Simulation summary

compound; case; theory; remark; average first-shell distance around sulfur [angstrom]; shortest nearest-neighbour bond length at the sulfur atom [angstrom]; length of the longest bond between sulfur and its nearest neighbours [angstrom]; off-site displacement of the sulfur atom [angstrom]; mean radius R_1 of the replaced atom's first coordination shell in the dopant-free host [angstrom]
C2/m β-Ga2O3 with 1.11% S substitution on the O sublattice (6.3×10²⁰ dopants/cm³); periodic array of neutral dopants, site beside 3 Ga (1 of them tetrahedral), at the undoped r2SCAN lattice, site symmetry m; r2SCAN; not checked against measurements; 2.241; 2.180; 2.272; 0.42; 1.909